First-principles data

| crystal | case | method | remark | result |
|---|---|---|---|---|
| aqueous complex-formation reaction Cu(H2O)4⁺ + C3H3N2⁻ = Cu(C3H4N2)(OH)⁰ + 3 H2O | ligand, in any protonation state: imidazole | DLPNO-CCSD(T)/CBS//B3LYP-D4 plus ωB97M-V/SMD solvation with no outer waters | the same calculation in ωB97M-V/SMD missed its lab check; the method's mean absolute error on like measurements is 9.5 log units | binding constant expressed as log10 K at 25 °C 23.1 |
| anation of [Ga(H2O)6]³⁺ by C3H6NO2⁻ in aqueous medium to yield [Ga(C3H7NO2)(OH)(H2O)4]²⁺ and H2O | ligand, in any protonation state: β-alaninate | r²SCAN-D4/SMD//B3LYP-D4 with no outer waters | the same calculation in ωB97M-V/SMD missed its lab check; the method's mean absolute error on like measurements is 8.8 log units | binding constant expressed as log10 K at 25 °C 24.2 |
| aqueous complexation reaction [In(H2O)6]³⁺ + C3H5O3⁻ = [In(C3H5O3)(H2O)4]²⁺ + 2 H2O | ligand, in any protonation state: L-lactate | LC-ωPBE-D3(BJ)/SMD//B3LYP-D4 with no outer waters | the same calculation in ωB97M-V/SMD missed its lab check; the method's mean absolute error on like measurements is 8.8 log units | binding constant expressed as log10 K at 25 °C 10.3 |
| Cu(H2O)4+ + C5H5N = Cu(C5H5N)(H2O)2+ + 2 H2O (in water) | ligand, in any protonation state: pyridine | LC-ωPBE-D3(BJ)/SMD//B3LYP-D4 with no outer waters | the same calculation in ωB97M-V/SMD missed its lab check; the method's mean absolute error on like measurements is 8.8 log units | binding constant expressed as log10 K at 25 °C 7.5 |
| ligand exchange reaction [Co(H2O)6]²⁺ + C2H4N4 → [Co(C2H4N4)(H2O)5]²⁺ + H2O in water | ligand, in any protonation state: 3-amino-1,2,4-triazole | r²SCAN-D4/SMD//B3LYP-D4 with no outer waters | the same calculation in ωB97M-V/SMD missed its lab check; the method's mean absolute error on like measurements is 8.8 log units | binding constant expressed as log10 K at 25 °C 3.0 |
| displacement of one H2O from aqueous [In(H2O)6]³⁺ by C8H4O4²⁻ to form [In(C8H5O4)(OH)(H2O)4]⁺ | ligand, in any protonation state: phthalate | PBE0-D3(BJ)/SMD//B3LYP-D4 with 12 explicit outer waters | the same calculation in ωB97M-V/SMD missed its lab check; the method's mean absolute error on like measurements is 2.2 log units | binding constant expressed as log10 K at 25 °C 7.4 |
| [Mg(H2O)6]²⁺ + C5H7O2⁻ = [Mg(C5H7O2)(H2O)4]⁺ + 2 H2O (aqueous) | ligand, in any protonation state: acetylacetonate | ωB97M-V/C-PCM//B3LYP-D4 with no outer waters | the same calculation in ωB97M-V/SMD missed its lab check | binding constant expressed as log10 K at 25 °C 17.0 |
| the aqueous equilibrium [In(HO2)2(H2O)5]⁺ + HO2⁻ ⇌ [In(HO2)3(H2O)3] + 2 H2O | ligand, in any protonation state: peroxide | ωB97M-V/SMD//B3LYP-D4 with no outer waters | this method missed its lab check; the method's mean absolute error on like measurements is 8.1 log units | binding constant expressed as log10 K at 25 °C 15.2; Δ_rG° at 25 °C -86.9 kJ mol⁻¹ |
| ligand substitution reaction [Bi(H2O)8]³⁺ + C3H4N2 → [Bi(C3H4N2)(H2O)7]³⁺ + H2O in water | ligand, in any protonation state: imidazole | r²SCAN-D4/SMD//B3LYP-D4 with no outer waters | the same calculation in ωB97M-V/SMD missed its lab check; the method's mean absolute error on like measurements is 8.8 log units | binding constant expressed as log10 K at 25 °C 3.0 |
| the aqueous equilibrium [Pb(HO2)(H2O2)(OH)] + HO2⁻ ⇌ [Pb(HO2)3]⁻ + H2O | ligand, in any protonation state: peroxide | LC-ωPBE-D3(BJ)/SMD//B3LYP-D4 with no outer waters | the same calculation in ωB97M-V/SMD missed its lab check; the method's mean absolute error on like measurements is 8.8 log units | binding constant expressed as log10 K at 25 °C 9.8 |
| aqueous complexation reaction [Bi(H2O)8]³⁺ + C2H4NO2⁻ = [Bi(C2H5NO2)(OH)(H2O)3]²⁺ + 4 H2O | ligand, in any protonation state: glycinate | ωB97M-V/SMD//B3LYP-D4 with no outer waters | this method missed its lab check; the method's mean absolute error on like measurements is 8.1 log units | binding constant expressed as log10 K at 25 °C 19.4; Δ_rG° at 25 °C -110.8 kJ mol⁻¹ |
| the aqueous equilibrium [Sr(H2O)9]²⁺ + H2PO4⁻ ⇌ [Sr(H2PO4)(H2O)7]⁺ + 2 H2O | ligand, in any protonation state: phosphate | PBE0-D3(BJ)/SMD//B3LYP-D4 with 12 explicit outer waters | the same calculation in ωB97M-V/SMD missed its lab check; the method's mean absolute error on like measurements is 2.2 log units | binding constant expressed as log10 K at 25 °C 1.1 |